Computed values

- zinc blende AlN: PBEsol (remark: doubtful: it includes the strain energy of another functional's geometry) ΔE relative to the WZ phase 22.34 meV per atom
- β-GaN: PBEsol (remark: doubtful: it includes the strain energy of another functional's geometry) ΔE relative to the WZ phase 6.03 meV per atom